r²SCAN-L run on Ge3Si7 (R3m), +1.5% biaxial strain in the (0001) plane finished: energy relative to the unstrained cell = 4.836 meV/atom, mean in-plane stress, positive in tension = 3.020 GPa